Computed values

Q: What does DFT (PBE) give for orthorhombic LaFeO3 [Pnma]?
A: The net spin moment is 0.0 μB/atom.
In the lab, it shows a saturation moment per atom of 0.0088 μB (orthorhombic perovskite, single crystal, in a saturating field, weak ferromagnetic moment of canted antiferromagnet, bulk).

Q: What does r2SCAN meta-GGA give for K2UTcO6 [P-6m2]?
A: The net spin moment is 0.0 μB/atom.

Task: estimate the r2SCAN+rVV10 result for Pb₂CuO₂Cl₂ [I4/mmm].
Answer: net spin moment 0.0 μB/atom

Task: estimate the r2SCAN meta-GGA result for AlV₂S₄ [I-4m2].
Answer: net spin moment 0.0 μB/atom

Task: estimate the HSE06 hybrid DFT result for Ba2CaWO6 [Fm-3m].
Answer: net spin moment 0.0 μB/atom

Task: estimate the DFT (PBE) result for Ta4Cu3Al3Si2 [Amm2].
Answer: net spin moment 0.0 μB/atom

Task: estimate the DFT (PBE) result for PdCl2 [P6/m].
Answer: net spin moment 0.0 μB/atom

Task: estimate the r2SCAN meta-GGA result for BaAl2S4 [P4/nbm].
Answer: net spin moment 0.0 μB/atom

Q: What does r2SCAN meta-GGA give for Ba₃Ir₄In₄ [I-43m]?
A: The net spin moment is 0.0 μB/atom.

Task: estimate the r2SCAN meta-GGA result for Hf₃Os₅Ga₂ [R-3m].
Answer: net spin moment 0.0 μB/atom

Q: What does r2SCAN+rVV10 give for Sr₂HgP₂ [I4/mmm]?
A: The net spin moment is 0.0 μB/atom.

Task: estimate the r2SCAN meta-GGA result for Rb3AcV2O8 [P-3m1].
Answer: net spin moment 0.0 μB/atom

Q: What does r2SCAN meta-GGA give for NaTmF₄ [P2₁/m] (remark: 4f moments left out)?
A: The net spin moment is 0.0 μB/atom.

Q: What does r2SCAN+U give for Li₂NiF₅ [P2/m]?
A: The net spin moment is 0.0 μB/atom.

Task: estimate the r2SCAN meta-GGA result for Gd₂CO [R-3m].
Answer: net spin moment 3.5 μB/atom

Task: estimate the r2SCAN+rVV10 result for Ca₂Pb [Pnma].
Answer: net spin moment 0.0 μB/atom

Task: estimate the r2SCAN meta-GGA result for ScTiBeSi2 [P4/mbm].
Answer: net spin moment 0.0 μB/atom

Q: What does r2SCAN meta-GGA give for SrCr₂As₂ [I4/mmm]?
A: The net spin moment is 0.0 μB/atom.

Task: estimate the DFT (PBE) result for GdNiSn [Pnma].
Answer: net spin moment 0.0 μB/atom

Q: What does r2SCAN+rVV10 give for ZnFeSn₆O₈ [F-43m]?
A: The net spin moment is 0.0 μB/atom.

Task: estimate the r2SCAN+rVV10 result for KAg₃S₂ [C2/m].
Answer: net spin moment 0.0 μB/atom

Q: What does r2SCAN meta-GGA give for CaCo₄B [P6/mmm]?
A: The net spin moment is 0.0 μB/atom.

Task: estimate the r2SCAN+rVV10 result for Rb₃HgF₅ [C2/c].
Answer: net spin moment 0.0 μB/atom

Q: What does r2SCAN meta-GGA give for Cs₂PtO₃ [Immm]?
A: The net spin moment is 0.0 μB/atom.

Task: estimate the HSE06 hybrid DFT result for Na₆TaNbSe₈ [F-43m].
Answer: net spin moment 0.0 μB/atom

Task: estimate the HSE06 hybrid DFT result for V₃O₅ [P2/c].
Answer: net spin moment 0.1 μB/atom

Task: estimate the r2SCAN meta-GGA result for Li2ZnO2 [Pna21].
Answer: net spin moment 0.0 μB/atom

Task: estimate the r2SCAN+rVV10 result for Mg₆Zr₄As₅Se₅ [P-3m1].
Answer: net spin moment 0.0 μB/atom

Q: What does DFT (PBE) give for ThMoB₄ [Cmmm]?
A: The net spin moment is 0.0 μB/atom.

Task: estimate the DFT (PBE) result for CeScOs₂Si₄ [Immm].
Answer: net spin moment 0.0 μB/atom

Q: What does r2SCAN meta-GGA give for HfNi3Al2 [P-3m1]?
A: The net spin moment is 0.0 μB/atom.

Task: estimate the r2SCAN+U result for Sr2CoRhO6 [P-1].
Answer: net spin moment 0.0 μB/atom